Simulation summary

At the r2SCAN+rVV10 level, a top Ga atom (originally bonded to 3 N and 2 Cl) carrying 2 SCH3 (the surface has 2 Cl fewer) on GaN(0001) with three Cl for every four top Ga atoms (A = 1.05 nm² per surface cell) (remark: a state may be metastable; the polar slab has an unscreened field) shows a Bader charge of the Ga atom of 1.60 e, a sum of the Bader charges of the ligands of -0.72 e, a Δz(Ga), outward positive of -0.05 Å, a minimum Ga-surface bond length of 1.95 Å and a number of remaining Ga–surface bonds of 3.

According to r2SCAN+rVV10, a top Ga atom (originally bonded to 3 O) carrying 3 Cl and 1 NMe3 (the surface has 3 H on its O atoms) on bare β-Ga2O3(010) (1.37 nm² cell) (remark: a state may be metastable; the surface is metastable, as it has a lower form) has a Bader charge of the Ga atom of 1.85 e, a sum of the Bader charges of the ligands of -1.72 e, a Δz(Ga), outward positive of 1.95 Å, a minimum Ga-surface bond length of 1.83 Å and a number of remaining Ga–surface bonds of 2.